The point defect Nb(Ta) in TaFeCo4 (F-43m, No. 216) (1/4 substitution) was studied in vdW-DF-cx (remark: doubtful: it includes the strain energy of another functional's geometry), where its ΔE_sub equals 0.17 eV.
Within HSE06, Ag2Cu7 (C2/m, No. 12) is found to have a N(E) within ~0.2 eV of E_F of 0.204 states/eV per atom.